triclinic Ge23Se (P1), distant dopant pair | rev-vdW-DF2 (remark: doubtful: it includes the strain energy of another functional's geometry) | pair interaction energy (negative = attractive) -0.261 eV
cubic Cu3AsS4 (P-43m), N_S, 1/16 substitution | PET-OMAD-S (machine-learned potential) | ΔE_sub 1.76 eV
tetragonal Sr2PdIn2Sn4(101) (I4/mmm), 11.4 Å thick film | HSE06 | near-Fermi-level density of states (DOS, window half-width ≈ 0.2 eV) 0.410 states/eV per atom
monoclinic NiSnTe4 (P2/m), V_Sn[0], 24-atom simulation cell | LDA | near-Fermi-level density of states (DOS, window half-width ≈ 0.4 eV) 0.551 states/eV per atom